Compound & Case & Functional & Remark & ⁶⁷Zn quadrupolar coupling constant C_Q [MHz] \\
\hline
amorphous phase of In-Ga-Zn-O with 2:1:3 cation stoichiometry & Zn atom (bonded to 4 O; 2.48 Å from the defect) at interstitial H (charge -1; as a hydroxyl; nearest metals Zn at 2.5 Å, Zn at 2.6 Å, In at 2.8 Å, Ga at 3.0 Å and In at 3.2 Å) & LAK on r²SCAN geometries & such values missed their lab check; a learned potential made the glass; it may ionize in a larger cell; metals trap two of the electrons, and in HSE06 such forms are almost never as stable as charge +1; includes a lasting rearrangement of the glass & 23.9 \\